{"compound": "dissociative ionization of gaseous MnBr(CO)₃ by electron impact to give MnBr(CO)₂ + CO⁺ + 2 e⁻", "method": "B2GP-PLYP-D3(BJ)//ωB97X-D3(BJ)", "remark": "not checked against measurements; spin-contaminated", "thermochemical threshold at 0 K [eV]": 15.79}
{"compound": "the reaction RuO2* → RuO* + O* on Ru(10-15)", "method": "harmonic transition-state theory on RPBE//rev-vdW-DF2", "log10(k1/s⁻¹), forward step, T = 200 °C": 8.4, "log10(k1/s⁻¹), forward step, T = 300 °C": 9.2, "log10(k1/s⁻¹), forward step, T = 400 °C": 9.7, "log10 of the reverse rate coefficient in s⁻¹ per surface site at 300 °C, for unit coverages of the reacting species": 4.0, "log₁₀ of the surface reaction probability per collision from the gas phase at 300 °C": 0.0}
{"compound": "a-InGaZnO₄ obtained at a quenching rate of 3 K ps⁻¹", "system": "Ga atom (bonded to 4 O; 2.96 Å from the defect) at interstitial H (charge -1; as H on metal; nearest metals Zn at 1.5 Å, Ga at 2.5 Å, Ga at 2.7 Å, In at 2.9 Å and Ga at 3.0 Å)", "method": "r²SCAN", "remark": "not checked against measurements; a learned potential made the glass; usually not the lowest form at this charge; includes a lasting rearrangement of the glass; without the cell's charged background, about 0.2 eV higher per unit of positive charge; with the core hole its sign may differ", "Ga 1s binding energy shift in the initial-state approximation, relative to the Ga mean in the pristine film [eV]": 0.14, "initial-state ΔBE(Ga 1s) vs. the same atom without the defect [eV]": 0.18}
{"compound": "H-covered Si(001)-2×1, strained by −1.5% in its plane", "system": "reaction H(g) + H* → H2(g) (abstraction by a radical) at a surface Si atom, 2.29 nm² cell", "method": "r2SCAN+rVV10", "zero-point energy correction to the reaction energy from the separated reactants to the separated products [eV]": 0.06}
{"compound": "gas-phase dissociation WCp(CO)(NO)⁺ → WCp(NO)⁺ + CO", "method": "ωB97M-V//ωB97X-D3(BJ)", "remark": "not checked against measurements; far from the other functionals; the double hybrid and the other functionals disagree; spin-contaminated", "dissociation energy D_0 [eV]": 1.83}
{"compound": "wurtzite GaN co-doped with Zn (12.5% of cation sites) and Zr (12.5% of cation sites)", "system": "stress-free, one quasi-random Ga36Zn6Zr6N48 cell, single domain", "method": "r2SCAN+rVV10", "remark": "not checked against measurements", "elastic stiffness coefficient c11 (Voigt notation) [GPa]": 309, "elastic stiffness coefficient c12 (Voigt notation) [GPa]": 140, "elastic stiffness coefficient c13 (Voigt notation) [GPa]": 115, "elastic stiffness coefficient c33 (Voigt notation) [GPa]": 283, "elastic stiffness coefficient c44 (Voigt notation) [GPa]": 80}
{"compound": "B-O bond cleavage in [BF(OH)₂-OH]⁻ by HF in aqueous solution", "system": "3 further explicit waters, etchant at 1 mol/L, dissociative path", "method": "ωB97M-V/C-PCM//B3LYP-D4", "remark": "this method missed its lab check; the change with temperature is unreliable", "log10 of the Eyring rate constant per bond (s⁻¹) at 80 °C and 1 M etchant": 7.9}
{"compound": "V3B2", "space_group": "P4/mbm", "system": "(001) top surface, current in that plane and perpendicular to [100], single crystal with fully diffuse surfaces", "method": "r2SCAN + a Boltzmann size-effect model", "remark": "not checked against measurements; its bulk resistivity comes from a calculation that missed its lab check", "thin-film resistivity at 295 K and 5 nm thickness [uOhm cm]": 40.7, "thin-film resistivity at 295 K and 10 nm thickness [uOhm cm]": 26.5, "thin-film resistivity at 295 K and 20 nm thickness [uOhm cm]": 18.9}
{"compound": "beta-Si3N4", "space_group": "P63/m", "system": "interstitial B, charge +1, no free-carrier scattering, 1e20 defects/cm³, averaged over directions", "method": "HSE06 (partly with r2SCAN force constants) + T-matrix and Boltzmann transport", "remark": "the same calculation in r2SCAN missed its lab check on dopants that give free carriers; the defect's scattering is probably a little low; this method makes the pure crystal's conductivity far too high", "lattice thermal conductivity κL at 300 K for a boundary mean free path of 20 nm [W/m·K]": 18.7, "lattice thermal conductivity κL at 300 K for a boundary mean free path of 100 nm [W/m·K]": 37.9, "lattice thermal conductivity κL at 300 K for a boundary mean free path of 1000 nm [W/m·K]": 69.9}
{"compound": "an O vacancy with added F near the interface of amorphous SiO2 on amorphous InGaZnO4 (model 2)", "system": "2.1 Å into the amorphous InGaZnO4 from interface 2", "method": "HSE06", "remark": "one site in one model; a lower structure may be missing; not checked against measurements", "fluorine binding energy (positive when bound, relative to the free atom) for EF at the top of the valence band of amorphous InGaZnO₄ [eV]": 1.86, "energy required to remove the F atom to a free atom, with the Fermi level at midgap of amorphous InGaZnO₄ [eV]": 3.17, "binding energy Eb referenced to an isolated F atom, positive for a bound state, for the Fermi level at the conduction band minimum of amorphous InGaZnO₄ [eV]": 4.48}
{"compound": "C3≡Si• dangling bond near the Al₂O₃/4H-SiC(0001) interface", "system": "0.9 Å into the 4H-SiC from interface 1, the Si face, (0001), of 4H-SiC against Al2O3", "method": "TASK", "remark": "one site in one model; the same calculation in HSE06 failed its lab check", "effective correlation energy U_eff at charge state 0 [eV]": 0.99}
{"compound": "bare Mo(110) slab", "system": "reaction Mo(MeCp)(CO)2(NO) → O* + C8H7MoNO2* (Mo(MeCp)(CO)2(NO) = dicarbonyl(methylcyclopentadienyl)(nitrosyl)molybdenum) at a full inhibitor layer of butanethiol (bound by BuSH → C4H9S* + ½ H2; 5.9 per nm²), less one molecule per cell,, 1.54 nm² cell", "method": "r2SCAN+rVV10", "remark": "not checked against measurements; the inhibitors move aside, over an unknown barrier", "energy change of reaction from isolated reactants to adsorbed products [eV]": -4.69}
{"compound": "hydroxylated α-Al2O3(0001), with 15.3 bridging OH per nm²", "system": "surface O atom (bonded to H and 2 Al, and to Zr of the adsorbate; level with the adsorbate-free surface's top heavy atom) beside the adsorbed product of the step O-H* + O-Zr(NMe2)3* → (O)2Zr(NMe2)2* + HNMe2 (earlier: Zr(NMe2)4 binds at O-H and loses NMe2 as HNMe2), coverage 0.73 per nm²", "method": "r2SCAN+rVV10", "remark": "the product may have lower forms", "d_O-H [angstrom]": 0.97, "min. O-Al bond distance [angstrom]": 1.87, "length of the longest oxygen–aluminum bond [angstrom]": 2.00, "distance from surface O to the bonded Zr atom of the adsorbate [angstrom]": 2.34}
{"compound": "cubic scandium oxide", "space_group": "Ia3̄", "system": "point defect C_O", "method": "r²SCAN", "remark": "the spin is unsure", "number of unpaired spins in charge state -2": 0.0}
{"compound": "[RhCl₆]3− in water", "system": "octahedral, singlet", "method": "ωB97M-V/SMD//B3LYP-D4 with no outer waters", "rhodium–chlorine Wiberg bond order (WBO)": 0.44}
{"compound": "ferroelectric orthorhombic hafnium oxide", "system": "point defect Siᵢ, with the pure elements as reservoirs", "method": "rev-vdW-DF2 with HSE06 band edges", "remark": "a lower state may be missing; an unsure finite-size correction; not checked against measurements", "E_form (EF at midgap) [eV]": 3.16, "favoured charge state with the Fermi energy at the middle of the band gap [e]": 4}